DFT results

| Formula | Symmetry | Case | Theory | Remark | Result |
|---|---|---|---|---|---|
| orthorhombic Co2Cu5(100) surface | Immm, No. 71 | 3.7 Å film | GGA-PBEsol | - | density of states within about 0.2 eV of the Fermi level 0.916 states/eV per atom; largest spin moment on one atom 1.830 μB |
| tetragonal SrZn2Al2 | I4/mmm, No. 139 | - | r²SCAN | - | lattice constant a 4.237 Å; lattice constant c 11.33 Å; density 4.449 g/cm³; mean distance to the nearest neighbour 2.728 Å; shortest distance between two atoms 2.567 Å |
| orthorhombic Cu2ZnSnS4 | Pmn21, No. 31 | point defect Te_S (site 1 of 3), 1 in 16 | GGA-PBEsol | - | substitution energy 1.01 eV |
| orthorhombic Ca2Ir4InGe3 | C222, No. 21 | point defect Pt_Ir (site 1 of 3), 1 in 12 | r2SCAN+rVV10 | - | density of states within about 0.4 eV of the Fermi level 0.411 states/eV per atom |
| tetragonal Pd3PtCd2 | P4/mmm, No. 123 | - | GGA-PBEsol | - | theoretical band gap 0.00 eV |
| PbZnSeTe | P3m1 | sheet, 1 layer | rVV10 | - | mean electron mass 0.16 electron masses |
| In3GaAl2N6 | C2 | (100) surface, 9.9 Å film | r²SCAN | - | electron affinity 4.21 eV |
| Hf2CrB6 | P6/mmm | (10-10) surface, 13.8 Å film | HSE | doubtful: it includes the strain energy of another functional's geometry | surface energy 3.30 J/m² |
| MnRu2As | P4/mmm | neutral As-on-Ru antisite, 32-atom cell, from the pure elements | r2SCAN+rVV10 | doubtful: it includes the strain energy of another functional's geometry | defect formation energy 2.15 eV |
| Sc2ZnO4 | R3m | neutral Sc vacancy (6-fold site), 28-atom cell, from the pure elements | GGA-PBEsol | - | defect formation energy 13.00 eV |
| monoclinic KLiZnTe2 | C2/m, No. 12 | - | HSE12 | - | theoretical smallest direct gap 2.650 eV |
| monoclinic Mg3Zn2 | C2/m, No. 12 | point defect Cu_Zn, 1 in 12 | r²SCAN | - | substitution energy -0.01 eV |
| SrMoNiP2 | I-4m2 | (100) surface, 5.8 Å film | GGA-PBEsol | - | density of states within about 0.2 eV of the Fermi level 0.769 states/eV per atom |
| cubic Mn2CoAl | F-43m, No. 216 | - | optB88-vdW | doubtful: the moment doesn't fit the electron count, so bands are partly filled on this k-mesh | largest spin moment on one atom 3.020 μB |
| monoclinic In8Te3Se2S3 | Cm, No. 8 | point defect In_Te⁰ (site 1 of 3), 48-atom cell, from the pure elements | optB88-vdW | doubtful: it includes the strain energy of another functional's geometry | defect formation energy 0.51 eV |
| orthorhombic NbW4Mo | Cmm2, No. 35 | - | SevenNet-0 (machine-learned potential) | - | energy of formation -0.07 eV per atom |
| monoclinic Ca4MgSn3 | C2/c, No. 15 | point defect N_i⁰, 32-atom cell | HSE03 | - | density of states within about 0.4 eV of the Fermi level 0.509 states/eV per atom |
| monoclinic Cu2CoIrS4 | Pm, No. 6 | - | r²SCAN | doubtful | mean electron mass 0.52 electron masses |
| HfZr2S6 | - | sheet | MS1 | - | electron affinity 5.09 eV |
| orthorhombic BeCd3Te2Se2 | Cmm2, No. 35 | - | GGA-PBEsol | - | bulk modulus 51 GPa |
| orthorhombic Hf3Co4Ge4 | Immm, No. 71 | point defect Co_Hf⁰ (12-fold site), 33-atom cell | GGA-PBEsol | - | mean outward shift of the defect site's first shell of neighbours -0.052 Å; largest shift of a host atom 0.144 Å |
| YLuO3 | R-3 | (0001) surface, 5.0 Å film | HISS | - | electron affinity 0.88 eV |
| tetragonal K2TeBr4I2 | I4/m, No. 87 | point defect I_Te⁰, 36-atom cell | r²SCAN | - | net spin moment of the cell 1.001 μB; largest spin moment on one atom 0.228 μB |
| monoclinic Na5SbO5 | C2/m, No. 12 | - | r²SCAN | - | volume 12.9 Å³ per atom |
| monoclinic Zn6SeTe5 | Cm, No. 8 | point defect V_Te⁰ (site 5 of 5), 36-atom cell | r²SCAN | - | mean outward shift of the defect site's first shell of neighbours -0.106 Å; largest shift of a host atom 0.889 Å |
| InGaPSb | P3m1 | (11-20) surface, 6.3 Å film | r2SCAN+D3(BJ) | doubtful: it includes the strain energy of another functional's geometry | surface energy 0.46 J/m² |
| orthorhombic CaY2Au2CuIn3(110) surface | Amm2, No. 38 | 3.6 Å film | HSE | - | theoretical band gap 0.00 eV |
| ErPd2Sn | Fm-3m | - | PBEsol+SOC | - | net moment 0.62 μB per atom |
| Ba2CdP2 | Cmc21 | - | GGA-PBEsol | - | mean electron mass 0.19 electron masses |
| cubic MgAg2Zn(110) surface | Fm-3m, No. 225 | 11.3 Å film | GGA-PBEsol | - | work function 4.33 eV |
| CaGa4O7 | C2/c | B substituting for Ga (site 2 of 2), 1 in 16 | LC-ωPBE | - | theoretical widest gap near the Fermi level 10.16 eV; theoretical gap between filled and empty levels 10.16 eV |
| tetragonal Na2HgSnSe4 | I-4, No. 82 | - | GGA-PBEsol | - | lowest optical phonon at the zone centre (negative if imaginary) 28.42 cm⁻¹ |